BaSnS3 (010) surface (space group Pnma), t_film = 5.9 Å by HSE06 => conduction band minimum below the vacuum level 3.4 eV
Ba2Ta2O7 (110) surface (space group C2/m), t_film = 6.2 Å by r²SCAN => conduction band minimum below the vacuum level 1.8 eV
KIrS2, film, in (11-20) orientation,, ≈11-Å-thick layer, indices in the ordered crystal's lattice basis by LDA => conduction band minimum below the vacuum level 3.3 eV
Mg2Pb3S3Se2 (space group R3m), (11-20) surface, 4.0 Å film by PBEsol => conduction band minimum below the vacuum level 2.9 eV
Sb4S3Te3 (space group P2/m), ultrathin sheet, 3 layers thick by rMS-RPBEl (remark: doubtful: the cells may differ in a second way, such as a distortion that only some of them made, so their differences needn't come from the stated change) => conduction band minimum below the vacuum level 4.7 eV
Bi2Sb2Se3Te3, neutral Bi-on-Te antisite (3-fold site) in a sheet, 20-atom cell by r²SCAN (remark: doubtful) => conduction band minimum below the vacuum level 4.9 eV
tritin tetroxide (100) surface (space group Pbam), t_film = 14.6 Å by r²SCAN => conduction band minimum below the vacuum level 4.2 eV
Cs3RbNa2As2 (11-20) surface (space group P3m1), t_film = 5.4 Å by HSE06 => conduction band minimum below the vacuum level 1.6 eV
Sr2CaO3 (10-10) surface (space group P-3m1), t_film = 12.3 Å by r²SCAN => conduction band minimum below the vacuum level 1.8 eV
Zr3N4 (space group R-3m), (11-20) surface, 8.5 Å film by PBEsol => conduction band minimum below the vacuum level 2.5 eV
Li6NCl3 (11-20) surface (space group P-3m1), t_film = 5.4 Å by HSE06 => conduction band minimum below the vacuum level 1.3 eV
Ca3W2N6, film, in (101) orientation,, ≈8-Å-thick layer with the outermost N substituted by P, indices in the ordered crystal's lattice basis by optB88-vdW => conduction band minimum below the vacuum level 4.6 eV